Relaxed structures from a DFT study of interstitial O at the C core of the basal 90° Shockley partial in SiC (P63mc)

They can include metastable forms and reference structures, such as a clean host or a free molecule. Learned potentials proposed many of the starting structures, and made any amorphous part.

The defect in the dipole's cell (C448OSi448), relaxed in r2SCAN:
897
Lattice="19.5527 -20.1928 -1.5565 17.7566 20.1928 1.5522 0 0 12.3107" pbc="T T T"
Si 8.91 -2.49 -0.087
C 17.579 -17.967 -0.013
Si 19.37 -17.344 -0.009
C 19.455 -15.451 -0.011
Si 15.94 -14.797 -0.01
Si 21.244 -14.825 -0.012
C 15.971 -12.907 -0.011
C 21.284 -12.923 -0.014
Si 14.207 -12.277 -0.01
Si 19.513 -12.29 -0.012
Si 24.854 -12.312 -0.022
C 14.206 -10.403 -0.01
C 19.522 -10.398 -0.012
C 24.867 -10.4 -0.016
Si 12.43 -9.791 -0.01
Si 17.744 -9.768 -0.011
Si 23.085 -9.758 -0.013
Si 28.434 -9.762 -0.018
C 12.413 -7.918 -0.013
C 17.723 -7.875 -0.01
C 23.078 -7.847 -0.011
C 28.443 -7.833 -0.01
Si 8.885 -7.354 -0.024
Si 14.173 -7.287 -0.008
Si 19.492 -7.243 -0.01
Si 24.859 -7.2 -0.01
Si 30.236 -7.207 -0.018
C 8.888 -5.501 -0.041
C 14.134 -5.412 -0.005
C 19.439 -5.353 -0.01
C 24.831 -5.288 -0.005
C 30.262 -5.29 -0.021
Si 10.644 -4.873 -0.019
Si 5.409 -4.817 -0.01
Si 15.877 -4.751 -0.008
Si 21.204 -4.709 -0.011
Si 32.082 -4.691 -0.01
Si 26.62 -4.62 0.03
C 10.639 -3.016 -0.017
C 5.491 -2.925 -0.002
C 15.777 -2.859 -0.003
C 21.089 -2.813 -0.014
C 32.164 -2.785 -0.015
Si 13.989 -2.261 -0.008
Si 3.791 -2.241 0.02
Si 19.27 -2.2 -0.009
Si 24.644 -2.118 0.011
Si 30.376 -2.109 -0.028
O 9.018 -0.763 0
C 13.771 -0.369 0.005
C 19.06 -0.315 -0.008
C 36.011 -0.306 -0.004
C 26.566 -2.686 0.091
C 4.071 -0.35 0.068
Si 5.962 0.233 0.108
Si 27.172 0.535 0.37
C 8.05 -3.078 1.442
Si 9.367 0.182 1.411
Si 25.081 0.533 1.402
C 8.963 2.058 1.415
C 20.231 -17.982 1.532
C 22.12 -15.468 1.527
C 16.807 -15.434 1.528
Si 23.919 -14.853 1.518
Si 18.585 -14.81 1.527
C 13.327 -12.884 1.53
C 18.624 -12.914 1.526
C 23.954 -12.941 1.518
Si 16.858 -12.283 1.527
Si 22.179 -12.297 1.524
C 11.55 -10.412 1.53
C 16.861 -10.4 1.527
C 22.192 -10.396 1.526
C 27.541 -10.41 1.52
Si 9.774 -9.809 1.53
Si 15.086 -9.779 1.529
Si 20.41 -9.764 1.527
Si 25.762 -9.756 1.523
C 9.765 -7.944 1.522
C 15.065 -7.897 1.528
C 20.393 -7.864 1.528
C 25.764 -7.834 1.528
Si 11.528 -7.323 1.529
Si 16.826 -7.259 1.529
Si 22.169 -7.228 1.528
Si 27.55 -7.189 1.533
C 6.246 -5.471 1.531
C 11.506 -5.457 1.53
C 16.775 -5.373 1.53
C 22.121 -5.333 1.529
C 27.558 -5.27 1.546
Si 8.018 -4.912 1.497
Si 13.242 -4.788 1.528
Si 18.529 -4.728 1.529
Si 23.894 -4.678 1.532
Si 29.386 -4.657 1.533
C 13.163 -2.894 1.535
C 18.415 -2.835 1.53
C 23.778 -2.784 1.534
C 29.456 -2.761 1.534
Si 11.39 -2.31 1.527
Si 16.613 -2.219 1.535
Si 21.941 -2.177 1.53
Si 33.118 -2.175 1.529
C 16.39 -0.333 1.546
C 21.696 -0.295 1.527
C 33.36 -0.283 1.501
Si 19.897 0.326 1.535
Si 35.161 0.334 1.525
Si 29.927 0.393 1.525
C 3.354 2.19 1.55
C 14.381 2.176 1.536
C 19.728 2.218 1.537
Si 5.181 2.79 1.542
Si 10.756 2.751 1.503
Si 16.155 2.819 1.536
Si 21.472 2.863 1.537
Si 31.859 2.892 1.545
C 5.25 4.692 1.533
C 10.684 4.652 1.523
C 16.069 4.71 1.537
C 21.398 4.747 1.544
C 31.922 4.778 1.544
Si 7.057 5.304 1.505
Si 12.47 5.312 1.532
Si 17.84 5.353 1.54
Si 28.427 5.456 1.55
C 7.079 7.227 1.524
C 12.444 7.223 1.536
C 17.799 7.248 1.542
C 23.12 7.28 1.55
C 28.427 7.32 1.545
Si 10.655 7.852 1.533
Si 16.015 7.868 1.541
Si 21.343 7.884 1.546
C 10.659 9.77 1.539
C 16.008 9.763 1.543
C 21.329 9.761 1.546
C 26.645 9.774 1.544
Si 14.231 10.4 1.543
Si 19.559 10.393 1.545
Si 24.869 10.38 1.545
C 24.866 12.248 1.544
C 14.252 12.307 1.547
C 19.572 12.284 1.548
Si 16.041 12.927 1.548
Si 21.347 12.895 1.548
C 2.888 -2.874 1.55
Si 6.364 -2.373 1.556
Si 27.663 -2.095 1.607
C 11.141 -0.41 1.563
C 1.348 -0.32 1.55
Si 3.159 0.298 1.565
Si 14.567 0.281 1.561
C 30.084 2.286 1.559
C 24.913 2.384 1.551
Si 26.664 2.989 1.602
C 26.667 4.844 1.575
Si 23.149 5.401 1.552
Si 26.652 7.914 1.552
C 16.096 14.822 1.552
C 21.389 14.778 1.552
Si 17.892 15.447 1.554
C 18.004 17.343 1.56
Si 16.256 17.992 1.555
C 28.157 -0.241 1.738
C 6.744 -0.536 1.786
C 8.251 -0.565 2.592
C 8.88 -5.494 3.05
Si 8.797 -2.389 2.968
Si 24.685 -2.122 3.043
C 30.82 -0.251 3.015
C 24.413 -0.239 2.999
Si 22.558 0.358 3.045
Si 7.928 2.713 2.98
C 7.954 4.635 3.022
C 17.575 -17.966 3.066
Si 19.366 -17.343 3.069
C 19.453 -15.45 3.067
Si 15.951 -14.784 3.068
Si 21.241 -14.824 3.065
C 15.978 -12.899 3.068
C 21.283 -12.922 3.063
Si 14.209 -12.279 3.07
Si 19.512 -12.29 3.066
Si 24.855 -12.312 3.055
C 14.207 -10.406 3.069
C 19.521 -10.398 3.066
C 24.868 -10.4 3.062
Si 12.432 -9.795 3.067
Si 17.743 -9.769 3.067
Si 23.085 -9.758 3.064
Si 28.434 -9.761 3.062
C 12.418 -7.925 3.063
C 17.722 -7.876 3.067
C 23.078 -7.847 3.066
C 28.443 -7.832 3.072
Si 8.884 -7.351 3.063
Si 14.174 -7.285 3.064
Si 19.491 -7.244 3.067
Si 24.86 -7.201 3.067
Si 30.236 -7.207 3.075
C 14.134 -5.407 3.064
C 19.437 -5.354 3.068
C 24.834 -5.291 3.068
C 30.264 -5.291 3.084
Si 5.405 -4.827 3.082
Si 10.617 -4.838 3.058
Si 15.876 -4.749 3.068
Si 21.202 -4.71 3.068
Si 32.089 -4.699 3.075
Si 26.623 -4.622 3.075
C 5.488 -2.948 3.097
C 10.573 -2.941 3.062
C 15.772 -2.855 3.071
C 21.083 -2.818 3.067
C 32.183 -2.804 3.08
C 26.574 -2.69 3.078
Si 3.779 -2.253 3.093
Si 13.98 -2.252 3.078
Si 19.266 -2.201 3.069
Si 30.414 -2.113 3.071
C 3.965 -0.354 3.114
C 13.701 -0.368 3.122
C 19.048 -0.317 3.065
C 36 -0.304 3.075
Si 0.502 0.318 3.092
Si 17.248 0.309 3.074
Si 32.564 0.359 3.053
C 6.062 2.126 3.068
C 11.663 2.119 3.075
C 17.072 2.202 3.072
C 22.357 2.244 3.078
C 32.711 2.253 3.077
C 27.528 2.375 3.149
Si 2.486 2.828 3.091
Si 13.457 2.782 3.079
Si 18.828 2.841 3.073
Si 24.073 2.927 3.1
Si 34.486 2.869 3.077
Si 29.278 2.997 3.094
C 13.378 4.679 3.073
C 18.743 4.728 3.078
C 24.032 4.799 3.101
C 29.301 4.849 3.084
Si 9.758 5.275 3.059
Si 15.159 5.334 3.077
Si 20.503 5.371 3.081
Si 25.784 5.443 3.109
Si 31.071 5.434 3.083
C 9.758 7.205 3.071
C 15.123 7.237 3.079
C 20.464 7.259 3.084
C 25.771 7.309 3.094
Si 7.979 7.862 3.066
Si 13.334 7.858 3.078
Si 18.685 7.876 3.081
Si 23.995 7.901 3.089
Si 29.311 7.917 3.085
C 13.333 9.765 3.081
C 18.673 9.762 3.083
C 23.984 9.767 3.085
Si 11.554 10.418 3.079
Si 16.9 10.397 3.083
Si 22.21 10.385 3.085
C 11.57 12.342 3.084
C 16.919 12.295 3.086
C 22.213 12.263 3.086
Si 13.368 12.949 3.084
Si 18.7 12.915 3.088
Si 23.986 12.857 3.083
C 13.412 14.849 3.086
C 18.753 14.805 3.092
Si 20.539 15.424 3.093
Si 15.222 15.465 3.09
C 15.328 17.363 3.091
Si 18.911 17.976 3.099
Si 5.756 0.233 3.159
Si 11.833 0.222 3.169
Si 27.877 0.563 3.443
Si 8.307 0.205 4.351
C 8.052 -3.017 4.55
Si 29.971 0.539 4.473
C 8.787 2.076 4.505
C 20.229 -17.981 4.608
Si 22.035 -17.361 4.61
C 22.119 -15.465 4.602
C 16.805 -15.437 4.607
Si 18.585 -14.812 4.607
Si 23.918 -14.848 4.594
C 13.324 -12.892 4.608
C 18.624 -12.915 4.606
C 23.954 -12.938 4.594
Si 16.858 -12.283 4.607
Si 22.179 -12.296 4.601
C 11.551 -10.412 4.607
C 16.861 -10.4 4.607
C 22.192 -10.396 4.603
C 27.54 -10.409 4.597
Si 9.774 -9.811 4.607
Si 15.085 -9.777 4.606
Si 20.41 -9.763 4.605
Si 25.761 -9.754 4.601
C 9.767 -7.949 4.6
C 15.064 -7.893 4.605
C 20.395 -7.862 4.605
C 25.762 -7.831 4.606
Si 11.529 -7.325 4.596
Si 16.825 -7.258 4.606
Si 22.172 -7.225 4.605
Si 27.545 -7.18 4.612
C 6.255 -5.47 4.612
C 11.509 -5.461 4.588
C 16.774 -5.373 4.606
C 22.128 -5.327 4.606
C 27.536 -5.245 4.625
Si 8.019 -4.876 4.588
Si 13.25 -4.8 4.604
Si 18.528 -4.729 4.607
Si 23.906 -4.671 4.605
Si 29.34 -4.606 4.609
C 2.886 -2.87 4.632
C 13.184 -2.919 4.608
C 18.415 -2.836 4.607
C 23.812 -2.768 4.597
C 29.338 -2.632 4.606
Si 11.415 -2.369 4.628
Si 6.368 -2.307 4.636
Si 16.615 -2.22 4.61
Si 21.954 -2.175 4.599
Si 33.128 -2.176 4.61
C 1.35 -0.32 4.641
C 16.41 -0.333 4.612
C 21.698 -0.295 4.575
C 33.361 -0.284 4.607
Si 14.6 0.285 4.625
Si 19.898 0.326 4.594
Si 35.159 0.335 4.618
Si 25.121 0.385 4.598
C 3.363 2.187 4.634
C 14.402 2.178 4.61
C 19.723 2.218 4.61
C 24.96 2.283 4.632
C 30.142 2.389 4.622
Si 10.682 2.682 4.592
Si 5.196 2.784 4.628
Si 16.166 2.823 4.612
Si 21.465 2.863 4.614
Si 31.893 2.935 4.619
C 10.654 4.617 4.604
C 5.254 4.688 4.612
C 16.075 4.712 4.614
C 21.395 4.748 4.62
C 31.942 4.807 4.62
Si 7.061 5.295 4.584
Si 12.454 5.294 4.61
Si 17.843 5.355 4.617
Si 23.143 5.414 4.628
Si 28.427 5.445 4.633
C 7.08 7.222 4.6
C 12.436 7.214 4.614
C 17.801 7.249 4.62
C 23.116 7.288 4.627
C 28.427 7.314 4.626
Si 10.653 7.854 4.61
Si 16.016 7.869 4.618
Si 21.341 7.887 4.624
Si 26.653 7.912 4.63
C 10.659 9.772 4.616
C 16.008 9.763 4.62
C 21.327 9.763 4.624
C 26.645 9.772 4.623
Si 14.231 10.403 4.619
Si 19.558 10.393 4.623
Si 24.869 10.38 4.624
C 24.867 12.249 4.622
C 14.252 12.31 4.623
C 19.57 12.283 4.626
Si 16.041 12.928 4.625
Si 21.345 12.893 4.627
C 16.095 14.823 4.628
C 21.385 14.774 4.631
Si 17.892 15.448 4.631
C 18.003 17.347 4.637
Si 16.253 17.992 4.632
Si 27.382 -2.066 4.673
C 6.562 -0.406 4.712
Si 3.165 0.295 4.667
Si 26.67 2.971 4.676
C 26.664 4.831 4.651
C 11.026 -0.535 4.813
C 26.896 -0.235 4.799
C 9.494 -0.556 5.515
Si 8.975 -2.388 6.024
C 17.579 -17.967 6.143
Si 19.37 -17.344 6.148
C 19.456 -15.451 6.145
Si 15.94 -14.797 6.145
Si 21.244 -14.825 6.144
C 15.972 -12.907 6.145
C 21.285 -12.923 6.141
Si 14.207 -12.277 6.145
Si 19.513 -12.29 6.143
Si 24.852 -12.308 6.133
C 14.206 -10.404 6.144
C 19.522 -10.398 6.143
C 24.866 -10.398 6.14
Si 12.431 -9.793 6.145
Si 17.744 -9.768 6.144
Si 23.084 -9.756 6.142
Si 28.434 -9.761 6.138
C 12.414 -7.921 6.141
C 17.723 -7.875 6.144
C 23.077 -7.846 6.144
C 28.443 -7.832 6.145
Si 8.883 -7.351 6.137
Si 14.173 -7.285 6.145
Si 19.492 -7.243 6.144
Si 24.859 -7.2 6.145
Si 30.236 -7.207 6.138
C 8.89 -5.5 6.12
C 14.133 -5.408 6.146
C 19.439 -5.353 6.144
C 30.262 -5.29 6.135
Si 10.646 -4.889 6.145
Si 5.409 -4.817 6.15
Si 15.877 -4.751 6.146
Si 21.204 -4.709 6.144
Si 32.082 -4.691 6.145
C 10.659 -3.058 6.148
C 15.78 -2.86 6.149
C 21.09 -2.813 6.14
C 32.164 -2.785 6.14
Si 19.272 -2.201 6.143
Si 30.376 -2.109 6.127
C 19.066 -0.315 6.143
C 24.236 -0.264 6.102
C 30.643 -0.218 6.08
Si 22.492 0.348 6.126
Si 32.497 0.369 6.126
C 11.695 2.12 6.126
C 22.348 2.243 6.149
Si 7.948 2.732 6.088
Si 13.472 2.793 6.141
C 7.955 4.652 6.121
C 13.386 4.688 6.148
Si 9.76 5.286 6.138
C 9.759 7.213 6.147
Si 7.978 7.865 6.142
C 24.831 -5.288 6.151
Si 26.62 -4.62 6.186
C 5.487 -2.936 6.157
C 26.566 -2.686 6.246
Si 13.995 -2.257 6.152
Si 3.787 -2.243 6.177
Si 24.644 -2.118 6.166
C 13.793 -0.368 6.166
C 4.026 -0.347 6.225
C 36.008 -0.306 6.151
Si 11.995 0.224 6.204
Si 0.494 0.32 6.169
Si 17.256 0.309 6.151
C 6.09 2.144 6.181
C 17.074 2.202 6.152
C 32.699 2.254 6.156
C 27.516 2.352 6.227
Si 18.83 2.839 6.153
Si 24.067 2.932 6.154
Si 29.27 2.945 6.177
Si 34.482 2.865 6.159
C 18.744 4.727 6.156
C 24.03 4.8 6.16
C 29.295 4.818 6.17
Si 15.164 5.338 6.151
Si 20.504 5.37 6.16
Si 25.784 5.44 6.183
Si 31.065 5.423 6.161
C 15.126 7.239 6.155
C 20.465 7.259 6.162
C 25.771 7.307 6.171
Si 13.337 7.86 6.152
Si 18.685 7.876 6.16
Si 23.995 7.9 6.167
Si 29.312 7.918 6.162
C 13.335 9.765 6.156
C 18.673 9.763 6.162
C 23.984 9.767 6.163
Si 11.557 10.414 6.156
Si 16.9 10.397 6.161
Si 22.212 10.386 6.163
C 11.575 12.331 6.162
C 16.918 12.296 6.164
C 22.216 12.265 6.164
Si 13.37 12.947 6.164
Si 18.7 12.916 6.166
Si 23.991 12.86 6.163
C 13.418 14.846 6.168
C 18.752 14.806 6.17
Si 20.538 15.426 6.173
Si 15.225 15.464 6.168
C 15.335 17.362 6.172
Si 18.91 17.977 6.18
Si 5.884 0.245 6.278
Si 27.171 0.535 6.526
Si 9.413 0.225 7.315
Si 8.04 -4.846 7.646
C 8.102 -2.992 7.598
Si 25.08 0.532 7.558
C 8.983 2.124 7.553
C 20.231 -17.982 7.69
C 22.12 -15.467 7.684
C 16.807 -15.434 7.683
Si 23.92 -14.851 7.676
Si 18.585 -14.81 7.683
C 13.327 -12.884 7.685
C 18.625 -12.914 7.682
C 23.955 -12.94 7.675
Si 16.858 -12.283 7.682
Si 22.179 -12.297 7.68
C 11.55 -10.412 7.686
C 16.862 -10.4 7.682
C 22.192 -10.396 7.681
C 27.541 -10.409 7.676
Si 9.774 -9.809 7.686
Si 15.086 -9.779 7.683
Si 20.41 -9.764 7.683
Si 25.761 -9.755 7.679
C 9.766 -7.945 7.679
C 15.066 -7.897 7.681
C 20.393 -7.864 7.683
C 25.763 -7.833 7.683
Si 11.531 -7.328 7.686
Si 16.826 -7.26 7.683
Si 22.169 -7.227 7.683
Si 27.55 -7.189 7.689
C 6.264 -5.45 7.685
C 11.512 -5.472 7.688
C 16.777 -5.375 7.684
C 22.121 -5.333 7.684
C 27.558 -5.269 7.701
Si 13.244 -4.792 7.685
Si 18.531 -4.729 7.683
Si 23.894 -4.678 7.687
Si 29.386 -4.657 7.688
C 2.885 -2.874 7.706
C 13.177 -2.9 7.691
C 18.421 -2.836 7.683
C 23.778 -2.784 7.689
C 29.456 -2.761 7.689
Si 6.385 -2.362 7.694
Si 11.401 -2.321 7.684
Si 16.621 -2.22 7.687
Si 21.942 -2.177 7.685
Si 33.117 -2.175 7.684
C 11.162 -0.422 7.728
C 1.336 -0.319 7.71
C 16.416 -0.333 7.694
C 21.696 -0.295 7.682
C 33.36 -0.283 7.657
Si 3.139 0.3 7.726
Si 14.608 0.283 7.708
Si 19.898 0.326 7.689
Si 35.161 0.334 7.682
Si 29.927 0.393 7.68
C 3.35 2.193 7.707
C 14.393 2.178 7.689
C 19.728 2.218 7.692
C 30.084 2.286 7.714
C 24.912 2.384 7.706
Si 5.178 2.8 7.696
Si 10.764 2.77 7.654
Si 16.162 2.822 7.691
Si 21.472 2.863 7.692
Si 31.859 2.892 7.7
C 5.248 4.7 7.688
C 10.695 4.67 7.676
C 16.073 4.713 7.692
C 21.398 4.747 7.699
C 26.666 4.844 7.73
C 31.922 4.778 7.7
Si 7.053 5.317 7.657
Si 12.475 5.321 7.686
Si 17.842 5.354 7.695
Si 23.149 5.401 7.707
Si 28.427 5.456 7.705
C 7.077 7.235 7.678
C 12.447 7.23 7.691
C 17.8 7.249 7.698
C 23.12 7.28 7.705
C 28.427 7.32 7.7
Si 10.657 7.856 7.688
Si 16.016 7.869 7.696
Si 21.343 7.885 7.702
Si 26.652 7.913 7.707
C 10.659 9.773 7.694
C 16.008 9.763 7.699
C 21.33 9.763 7.702
C 26.645 9.773 7.701
Si 14.231 10.401 7.698
Si 19.559 10.394 7.701
Si 24.869 10.382 7.702
C 24.867 12.249 7.7
C 14.252 12.307 7.702
C 19.572 12.284 7.704
Si 16.041 12.928 7.703
Si 21.348 12.896 7.704
C 16.095 14.822 7.707
C 21.388 14.776 7.708
Si 17.891 15.447 7.71
C 18.002 17.344 7.716
Si 16.255 17.992 7.711
Si 27.663 -2.095 7.763
Si 26.664 2.989 7.758
C 6.686 -0.511 7.86
C 28.157 -0.241 7.893
C 8.169 -0.458 8.488
Si 7.94 2.746 9.114
C 17.575 -17.966 9.222
Si 19.366 -17.343 9.226
C 19.453 -15.45 9.223
Si 15.95 -14.783 9.223
Si 21.242 -14.824 9.221
C 15.978 -12.899 9.223
C 21.283 -12.922 9.219
Si 14.209 -12.279 9.225
Si 19.512 -12.29 9.221
Si 24.856 -12.313 9.212
C 14.208 -10.406 9.224
C 19.522 -10.398 9.222
C 24.868 -10.401 9.218
Si 12.433 -9.796 9.224
Si 17.743 -9.769 9.222
Si 23.086 -9.758 9.22
Si 28.434 -9.761 9.218
C 12.42 -7.928 9.221
C 17.722 -7.877 9.223
C 23.078 -7.847 9.222
C 28.443 -7.832 9.228
Si 8.883 -7.338 9.212
Si 14.176 -7.289 9.219
Si 19.491 -7.244 9.223
Si 24.86 -7.201 9.222
Si 30.236 -7.207 9.23
C 8.88 -5.48 9.197
C 14.139 -5.415 9.217
C 19.437 -5.355 9.224
C 24.834 -5.291 9.223
C 30.263 -5.291 9.24
Si 5.41 -4.818 9.231
Si 10.62 -4.831 9.207
Si 15.88 -4.752 9.223
Si 21.202 -4.711 9.223
Si 32.089 -4.699 9.231
Si 26.623 -4.622 9.23
C 10.597 -2.959 9.205
C 5.496 -2.939 9.241
C 15.784 -2.859 9.224
C 21.084 -2.818 9.223
C 32.183 -2.804 9.236
C 26.574 -2.69 9.233
Si 3.784 -2.252 9.243
Si 13.997 -2.258 9.231
Si 8.86 -2.241 9.202
Si 19.268 -2.202 9.225
Si 24.685 -2.122 9.198
Si 30.414 -2.113 9.226
C 19.052 -0.318 9.223
C 30.82 -0.251 9.171
C 35.999 -0.304 9.233
C 24.413 -0.239 9.155
Si 17.255 0.308 9.231
Si 22.557 0.357 9.202
Si 32.564 0.359 9.209
C 6.069 2.133 9.216
C 11.68 2.127 9.215
C 17.074 2.202 9.229
C 22.356 2.244 9.234
C 32.711 2.253 9.233
Si 2.487 2.829 9.249
Si 13.465 2.791 9.229
Si 18.829 2.841 9.229
Si 34.486 2.869 9.233
Si 29.278 2.997 9.249
C 7.955 4.658 9.172
C 13.385 4.687 9.227
C 18.744 4.728 9.233
C 29.301 4.849 9.24
Si 9.763 5.287 9.21
Si 15.163 5.337 9.232
Si 20.503 5.371 9.237
Si 31.071 5.434 9.238
C 9.76 7.212 9.225
C 15.125 7.24 9.235
C 20.465 7.26 9.239
C 25.771 7.309 9.25
Si 7.979 7.864 9.222
Si 13.336 7.862 9.233
Si 18.685 7.876 9.237
Si 23.995 7.901 9.244
Si 29.312 7.917 9.24
C 13.334 9.767 9.237
C 18.673 9.763 9.239
C 23.985 9.767 9.24
Si 11.555 10.419 9.235
Si 16.9 10.398 9.238
Si 22.213 10.39 9.241
C 11.569 12.342 9.24
C 16.919 12.295 9.241
C 22.22 12.27 9.242
Si 13.367 12.95 9.24
Si 18.7 12.916 9.243
Si 23.995 12.873 9.239
C 13.412 14.85 9.242
C 18.753 14.805 9.247
Si 20.538 15.424 9.248
Si 15.222 15.465 9.245
C 15.328 17.364 9.247
C 3.96 -0.353 9.269
C 13.764 -0.368 9.251
Si 5.748 0.235 9.284
Si 11.937 0.23 9.262
Si 0.501 0.319 9.253
C 27.528 2.375 9.304
Si 24.073 2.927 9.256
C 24.032 4.798 9.257
Si 25.784 5.443 9.264
Si 18.909 17.976 9.256
Si 27.877 0.563 9.599
Si 8.322 0.291 10.22
Si 29.971 0.539 10.629
C 11.511 -5.455 10.745
Si 8.011 -4.876 10.728
C 8.037 -3.021 10.712
Si 11.442 -2.369 10.749
C 21.697 -0.295 10.732
C 8.79 2.113 10.653
Si 10.69 2.69 10.73
Si 7.066 5.293 10.742
C 20.231 -17.98 10.763
Si 22.038 -17.361 10.765
C 22.12 -15.466 10.758
C 16.805 -15.436 10.762
Si 23.92 -14.852 10.75
Si 18.584 -14.811 10.762
C 13.324 -12.891 10.764
C 18.624 -12.915 10.761
C 23.955 -12.941 10.75
Si 16.858 -12.283 10.762
Si 22.179 -12.297 10.756
C 11.551 -10.412 10.763
C 16.861 -10.4 10.762
C 22.192 -10.396 10.759
C 27.54 -10.412 10.753
Si 9.774 -9.809 10.76
Si 15.086 -9.777 10.762
Si 20.41 -9.763 10.76
Si 25.762 -9.755 10.757
C 9.767 -7.946 10.75
C 15.064 -7.894 10.762
C 20.395 -7.862 10.761
C 25.762 -7.832 10.762
Si 11.529 -7.321 10.752
Si 16.826 -7.259 10.762
Si 22.172 -7.225 10.761
Si 27.545 -7.18 10.767
C 6.251 -5.472 10.764
C 16.775 -5.374 10.763
C 22.128 -5.327 10.762
C 27.536 -5.246 10.78
Si 13.259 -4.808 10.757
Si 18.529 -4.729 10.763
Si 23.905 -4.671 10.761
Si 29.34 -4.606 10.765
C 2.891 -2.868 10.785
C 13.206 -2.942 10.762
C 18.416 -2.837 10.764
C 23.812 -2.768 10.753
C 29.338 -2.632 10.761
Si 6.375 -2.297 10.772
Si 16.617 -2.221 10.767
Si 21.953 -2.175 10.755
Si 33.128 -2.176 10.766
Si 27.381 -2.066 10.829
C 9.712 -0.687 10.8
C 11.189 -0.521 10.82
C 6.633 -0.399 10.811
C 1.359 -0.319 10.8
C 16.414 -0.334 10.772
C 33.36 -0.284 10.764
Si 3.179 0.295 10.826
Si 14.607 0.285 10.778
Si 19.896 0.325 10.752
Si 35.158 0.335 10.775
Si 25.121 0.385 10.754
C 3.369 2.186 10.79
C 14.401 2.18 10.766
C 19.723 2.218 10.767
C 24.96 2.282 10.787
C 30.142 2.389 10.778
Si 5.204 2.778 10.78
Si 16.166 2.823 10.768
Si 21.465 2.863 10.77
Si 31.892 2.935 10.774
Si 26.67 2.971 10.831
C 10.659 4.623 10.752
C 5.258 4.684 10.769
C 16.075 4.713 10.77
C 21.395 4.748 10.775
C 26.664 4.831 10.806
C 31.942 4.807 10.775
Si 12.456 5.298 10.762
Si 17.843 5.355 10.773
Si 23.142 5.414 10.783
Si 28.427 5.446 10.788
C 7.082 7.22 10.758
C 12.438 7.217 10.768
C 17.801 7.25 10.775
C 23.116 7.288 10.782
C 28.427 7.314 10.781
Si 10.655 7.855 10.766
Si 16.016 7.87 10.774
Si 21.341 7.888 10.779
Si 26.653 7.912 10.786
C 10.659 9.772 10.772
C 16.008 9.764 10.776
C 21.328 9.764 10.778
C 26.645 9.772 10.778
Si 14.231 10.403 10.775
Si 19.558 10.394 10.778
Si 24.87 10.383 10.778
C 14.252 12.31 10.779
C 19.572 12.284 10.781
C 24.868 12.252 10.776
Si 16.041 12.929 10.78
Si 21.347 12.896 10.781
C 16.095 14.823 10.784
C 21.388 14.777 10.785
Si 17.892 15.449 10.787
C 18.003 17.347 10.794
Si 16.252 17.993 10.789
C 26.896 -0.235 10.954
C 30.642 -0.218 12.235
Si 7.947 2.711 12.238
C 24.236 -0.264 12.257
Si 11.974 0.244 12.326
Si 0.499 0.32 12.325
Si 17.247 0.308 12.313
Si 22.492 0.348 12.282
Si 32.496 0.369 12.281
C 6.103 2.132 12.337
C 11.684 2.13 12.279
C 17.071 2.201 12.31
C 22.348 2.243 12.305
C 32.699 2.255 12.312
Si 13.467 2.795 12.294
Si 18.828 2.838 12.309
Si 24.067 2.932 12.309
Si 29.27 2.945 12.332
Si 34.481 2.866 12.314
C 7.962 4.636 12.282
C 13.383 4.687 12.303
C 18.743 4.726 12.312
C 24.03 4.8 12.315
C 29.295 4.818 12.325
Si 9.761 5.279 12.291
Si 15.162 5.337 12.307
Si 20.503 5.37 12.315
Si 25.784 5.441 12.338
Si 31.064 5.423 12.316
C 9.76 7.207 12.302
C 15.125 7.238 12.311
C 20.464 7.259 12.317
C 25.771 7.307 12.326
Si 7.979 7.861 12.299
Si 13.336 7.858 12.308
Si 18.685 7.876 12.315
Si 23.995 7.901 12.321
Si 29.311 7.918 12.318
C 13.335 9.763 12.312
C 18.673 9.763 12.317
C 23.984 9.767 12.317
Si 11.557 10.413 12.312
Si 16.9 10.397 12.316
Si 22.211 10.386 12.318
C 11.575 12.33 12.318
C 16.919 12.296 12.319
C 22.215 12.264 12.319
Si 13.37 12.947 12.32
Si 18.7 12.916 12.32
Si 23.989 12.86 12.316
C 13.418 14.846 12.324
C 18.753 14.806 12.324
Si 20.54 15.427 12.326
Si 15.225 15.464 12.324
C 15.335 17.362 12.328
Si 18.913 17.977 12.336
C 27.516 2.352 12.383
